Computed values

crystal & symmetry & case & theory & ionization energy [eV] \\
\hline
orthorhombic Ag2GeSeS2(100) slab & Cmc21 & Ag termination above S, from the bulk band edges & DFT-HSE06 & 6.07 \\